| compound | case | functional | remark | interatomic distance between bonded Mo and H atoms [Å] | smallest bonded Mo–Mo distance [Å] | largest bond length d(Mo–Mo) [Å] |
|---|---|---|---|---|---|---|
| adsorbate-free Mo (110) facet | surface Mo atom (bonded to H and 10 Mo; level with the adsorbate-free surface's top heavy atom; one of 2 alike) beside the adsorbed product of the step Ti(NMe2)3* → Ti(NMe2)2* + NMe2* (earlier: Ti(NMe2)4 dissociates at its bond to NMe2), adsorbate coverage of 0.89 per nm² | r²SCAN+rVV10 | the product may have lower forms | 2.12 | 2.61 | 3.11 |